Calculated properties

1. Mo(110) surface with a 1/2 ML (2×1) oxygen overlayer in threefold sites, surface Mo atom (bonded to H, 2 O and 10 Mo; 1.1 Å below the adsorbate-free surface's top heavy atom) beside reacted SiH2(NHtBu)2 (split into C8H21N2Si (on O) and H (on Mo)), coverage 0.55 per nm²: r²SCAN on r²SCAN+rVV10 geometries (remark: other products may be lower) ground-state Bader charge of Mo 0.62 e, net Bader charge of the core-ionized molybdenum atom, core-hole charge included 0.17 e